Simulation summary

orthorhombic Mn6CoOs (201) surface (Cmmm)
functional: r²SCAN
surface energy: 2.3 J m-2

monoclinic Mg7Pd2Ga2 (221) surface (C2/m)
functional: r²SCAN
surface energy: 0.9 J m-2

In3AsSe2S (Cm), (310) surface
functional: r2SCAN+rVV10
surface energy: 0.6 J m-2

AcGaO3 (Pm-3m), (110) surface
functional: r²SCAN
surface energy: 1.4 J m-2

orthorhombic Tl2P2S6 (121) surface (Immm)
functional: r2SCAN+rVV10
surface energy: 0.2 J m-2

C40 CrSi2 (11-20) surface, spin-unpolarized
functional: PBEsol
surface energy: 2.4 J m-2

orthorhombic Na2CuAs (110) surface (Cmcm)
functional: r²SCAN
surface energy: 0.5 J m-2

rhombohedral In3AsS3 (01-12) surface (R3m)
functional: r2SCAN+rVV10
surface energy: 0.3 J m-2

monoclinic Ag2MgSiS4 (101) surface (Pc)
functional: r2SCAN+rVV10
surface energy: 0.6 J m-2

Zr2InC MAX phase (10-10) surface (P63/mmc)
functional: r²SCAN
surface energy: 1.8 J m-2

cubic Mn3Co20B6 (110) surface (Fm-3m)
functional: r²SCAN
surface energy: 2.5 J m-2

La3In5O12 (Pm), (121) surface
functional: r²SCAN
surface energy: 1.2 J m-2

CrNb3S6 (P6322), (0001) surface
functional: r²SCAN
surface energy: 0.8 J m-2

Gd3AlO6 (P-1), (001) surface
functional: r²SCAN
surface energy: 1.0 J m-2

tetragonal Sr8Bi4OF2 (112) surface (I4/mmm)
functional: r²SCAN
surface energy: 0.5 J m-2

monoclinic PbY2Te4 (100) surface (C2/m)
functional: r2SCAN+rVV10
remark: may be polar
surface energy: 0.6 J m-2